{"compound": "CoPSe3", "space_group": "R-3", "system": "at 8 GPa", "method": "r2SCAN+rVV10", "ΔV/V_0 [%]": -13.39}